optB88-vdW//rev-vdW-DF2 run on Co(Me-amd)2 adsorbed on Co/Si-terminated CoSi(100) precovered with 2.6 Me-amd per nm², 1.56 nm² cell, Me-amd: N,N'-dimethylacetamidinate (remark: the same calculation in rev-vdW-DF2 missed its lab check on clean surfaces; the surface itself rearranges; the layer rearranges into a higher form than its reference, and a lower one may exist) finished: surface binding energy of the adsorbate, E_b (negative if bound) = -1.37 eV, change in adsorption energy relative to the clean surface (positive = weaker binding) = 3.53 eV